{"formula": "In2RhZr", "sg": "#63", "xc": "r²SCAN", "CIELAB lightness": 81, "a* coordinate in CIELAB color space": -2, "yellowness (b*)": 8, "CIELAB chroma C*": 8}